DFT results

formula	space group	case	lab value	theory	energy of formation [eV per atom]
Mg2SiS4	Pna21	no spin	-	r²SCANh	-1.28
PuBC	Cmcm	-	-	PBE	-0.27
RbB3O5	P212121	-	-	r²SCAN+rVV10	-2.62
Tl2SrGeS4	Cc	no spin	-	r²SCAN+rVV10	-0.95
LiBiP2O7	P1	-	-	r2SCAN	-2.24
CuNpO4	P21/c	-	-	r2SCAN	-2.24
CaMgZnBi2	P3m1	-	-	r2SCAN	-0.54
V3Cr3Si2	R32	-	-	r2SCAN	-0.39
Li3CrSb2	I-42d	-	-	PBE	-0.28
Cr2(SO4)3	R-3	-	formation enthalpy = -2931 kJ/mol (298 K)	r2SCAN	-1.73
Li2BaS2	P-3m1	-	-	r²SCAN+rVV10	-1.84
Gd3Mg5Tl4	P2/m	-	-	LDA	-0.31
ScCrO3	R3c	-	-	r²SCAN+U	-3.13
ScPa3S4	Pm-3m	-	-	r2SCAN	-1.80
Ca2PuF7	Immm	-	-	r2SCAN	-4.13
cubic double perovskite Ba2ZnWO6	-	-	-	PBE	-2.44